Calculated properties

Task: estimate the r²SCAN result for CaLaNi₄ (space group P6₃mc, #186).
Answer: mean atomic volume 15.8 Å^3/atom

Q: What does r2SCAN+rVV10 give for Y₃Co₂ (space group Pnnm, #58)?
A: The calculated energy gap is 0.00 eV.

Q: What does r²SCAN give for CsIF6 (space group R-3)?
A: The electron band mass is 4.03 m0.

Task: estimate the the study of a defect (r2SCAN, against HSE06's band edges) result for substitutional P on the S site (P_S) in BaAg₂S₂ (space group P3̄m1, #164).
Answer: ΔE_f of the defect at midgap under optimal growth conditions for its formation 2.95 eV

Task: estimate the a learned potential, on slabs that it relaxed and DFT didn't result for Tl₃TaTeS₃ (space group R3m, #160).
Answer: average surface energy of the equilibrium crystal shape from slabs relaxed with a machine-learned potential rather than DFT 0.24 J m⁻², Wulff area fraction of the main facet family from slabs relaxed with a machine-learning potential but not with DFT 51 %, flatness of the Wulff polyhedron based on surface slabs relaxed only with a machine-learned force field 1, elongation of the Wulff construction from slabs optimized with a machine learning interatomic potential but not with DFT 1.18 and ECS sphericity from MLFF-relaxed slabs without DFT relaxation 0.92

Task: estimate the r²SCAN result for Ho₂Ni₂In (space group Cmmm, #65) (remark: 4f moments left out).
Answer: magnetic moment 0.00 μB per atom

Q: What does r2SCAN+rVV10 give for ordered GaSb₀.₅P₀.₅ (space group I4̄2d, #122)?
A: The E_form is -0.33 eV atom⁻¹.

Task: estimate the VASP (PBEsol with hybrid band edges) result for GaAs doped to 10^17.23 cm⁻³ with beryllium, grown at 650 °C in 10^−1 bar of hydrogen with the anion chemical potential a fraction 0.57 of the way from the anion-poor to the anion-rich limit, and subsequently annealed at 550 °C.
Answer: log10 hole carrier concentration (cm-3) 17.20, acceptor level measured from the valence-band edge 0.0202 eV, log10 of the compensating charge density in cm⁻³ 13.25 and supersaturation (μ − μ_sat) -0.951 eV